Calculated properties

| formula | space group | functional | remark | formation energy per atom [eV per atom] | experimental value |
|---|---|---|---|---|---|
| Ga2TaF8 | C2/m | r2SCAN+rVV10 | - | -2.77 | - |
| Zr2Lu3N4 | P-3m1 | OFR2 | - | -1.80 | - |
| GaMg2AgSe4 | I-42m | optB88-vdW | doubtful: it includes the strain energy of another functional's geometry | -0.88 | - |
| Mo2W | Cmme | PET-OMat-S (machine-learned potential) | - | 0.00 | - |
| GaInSb2P4 | Amm2 | optPBE-vdW | - | 0.05 | - |
| GaInPAs | Pm | hybrid DFT (HSE06) | doubtful: it includes the strain energy of another functional's geometry | -0.39 | - |
| Zr3GeO8 | Pmmm | SevenNet-0 (machine-learned potential) | - | -2.85 | - |
| SnZnSb2 | R3m | DFT (r2SCAN) | - | -0.08 | - |
| hexagonal TaB2 | - | AM05+SOC | doubtful: it includes the strain energy of another functional's geometry | -0.72 | formation enthalpy = -0.7227 eV/atom (hexagonal, 298 K) |
| La2RuGaSb | P4/mmm | DFT (r2SCAN) | - | -0.79 | - |
| Sn3La6O2 | I4/mmm | r2SCAN+rVV10 | - | -1.73 | - |
| V3HfC4 | Pm-3m | RPA@r2SCAN | - | -0.49 | - |
| RuNbTaN3 | Amm2 | RPA@r2SCAN | doubtful: it includes the strain energy of another functional's geometry | -0.56 | - |
| Ga4As2BiP | I-4 | SOGGA | - | -0.16 | - |
| Sr2BN2I | R-3m | DFT (r2SCAN) | - | -1.55 | - |
| NiTiSb | P6_3mc | PET-OMat-S (machine-learned potential) | - | -0.47 | - |
| MoTiCN | R-3m | DFT (r2SCAN) | - | -0.79 | - |
| Al2In3NAs4 | R3m | PET-OMAD-S (machine-learned potential) | - | -0.20 | - |
| BaAg2SiS3Se | P1 | DFT (LDA) | doubtful: it includes the strain energy of another functional's geometry | -0.92 | - |
| Cu3Hg2Ti | P-3m1 | PET-OMat-S (machine-learned potential) | - | 0.13 | - |
| MnCr2Te4 | P-1 | hybrid DFT (HSE06) | - | -0.56 | - |
| CuLiTe | F-43m | PET-OMat-S (machine-learned potential) | - | -0.49 | - |
| ZnCdTe2 | Cm | DFT (LDA) | doubtful: it includes the strain energy of another functional's geometry | -0.35 | - |
| Sc2Cu3Ga | R-3m | DFT-PBEsol | - | -0.37 | - |